First-principles data

| compound | space group | system | theory | result |
|---|---|---|---|---|
| tetragonal AlRu3Ti2 | P4/mmm | (001)-plane biaxial strain: +3.6%, cell clamped out of plane | r2SCAN | average nearest-neighbor distance 2.685 Å; shortest Al–neighbor distance in the first coordination shell 2.689 Å; distance from Al to its farthest first-shell neighbor 2.689 Å |
| trigonal Nb2SrBa3O9 | P-3m1 | (10-10)-plane biaxial strain: -4.5%, cell clamped out of plane | HSE06 | average nearest-neighbor distance 2.127 Å; shortest O–neighbor distance in the first coordination shell 1.862 Å; distance from O to its farthest first-shell neighbor 2.095 Å |
| hexagonal Ru2Si | P-62m | keeping the Co2Si lattice | r2SCAN | average nearest-neighbor distance 2.252 Å; mean radius of the first coordination shell around the ruthenium site 2.526 Å |
| monoclinic InYNa2O4 | P2/m | keeping the Na2YBiO4 lattice | r2SCAN | average nearest-neighbor distance 2.358 Å; avg. NN distance at the In site (6 neighbors) 2.284 Å |
| hexagonal SnCu3 | P63/mmc | +0.75% shear deformation between [1-100] and [11-20] | r2SCAN | average nearest-neighbor distance 2.608 Å; shortest Sn–neighbor distance in the first coordination shell 2.721 Å; distance from Sn to its farthest first-shell neighbor 2.779 Å |
| CrAu5 | Cmmm | -2.25% biaxial strain in the (001) plane, other dimensions held | r2SCAN | average nearest-neighbor distance 2.819 Å; shortest Cr–neighbor distance in the first coordination shell 2.822 Å; distance from Cr to its farthest first-shell neighbor 2.863 Å |
| tetragonal In3HfY2 | P4/mmm | keeping the Sc2HfIn3 lattice | r2SCAN | average nearest-neighbor distance 3.098 Å; avg. NN distance at the Y site (12 neighbors) 3.169 Å |
| tetragonal Cd2AsI | I-42d | keeping the Cd2AsBr lattice | HSE06 | average nearest-neighbor distance 2.647 Å; avg. NN distance at the I site (4 neighbors) 3.006 Å |
| trigonal ordered Sn0.25Ge0.125Si0.625 | P3m1 | (0001)-plane biaxial strain: +1.6%, cell clamped out of plane | r2SCAN | average nearest-neighbor distance 2.474 Å; shortest Ge–neighbor distance in the first coordination shell 2.427 Å; distance from Ge to its farthest first-shell neighbor 2.498 Å |
| trigonal PtZr2S6 | P-3m1 | under uniaxial strain of +3% in the [1-100] direction, other dimensions fixed | HSE06+D3 | average nearest-neighbor distance 2.498 Å; shortest Pt–neighbor distance in the first coordination shell 2.396 Å; distance from Pt to its farthest first-shell neighbor 2.417 Å |
| rhombohedral In2Pb2STe4 | R3m | keeping the Pb2Bi2STe4 lattice | r2SCAN+rVV10 | average nearest-neighbor distance 2.946 Å; avg. NN distance at the In site (6 neighbors) 3.063 Å |
| hexagonal Mn2CSb | P63/mmc | keeping the Nb2CSb lattice | r2SCAN | average nearest-neighbor distance 2.383 Å; avg. NN distance at the Mn site (3 neighbors) 2.189 Å |